DFT results

According to r2SCAN+rVV10, K2Mn3O4 [Ibam] has a maximum local moment m_max of 3.71 Bohr magnetons, a saturation magnetization of 0.00 T and an energy advantage of parallel spin alignment over the best alternative arrangement of -336 meV per magnetic atom. At the r2SCAN level, Gd2Cu10P7 [P-3m1] (remark: the magnetic order is undecided) shows a maximum local moment m_max of 7.01 Bohr magnetons, a saturation magnetization of 0.00 T, an abs((N_↑ − N_↓)/(N_↑ + N_↓)) at EF of 0.0 % and an energy advantage of parallel spin alignment over the best alternative arrangement of -3 meV per magnetic atom.